OH-terminated amorphous HfO2 (6.7 OH nm⁻²), Al atom (bonded to H and 2 C, and to O of the surface) of intact adsorbed AlHMe2, surface coverage 0.84 nm⁻² by r2SCAN+rVV10 (remark: one small patch, and a learned potential made the glass) → r(Al-H) 1.66 angstrom, r(Al-C) 1.97 angstrom, interatomic distance of the Al-O bond (adsorbate to substrate) 1.84 angstrom, height above the topmost non-hydrogen atom of the adsorbate-free surface -0.9 angstrom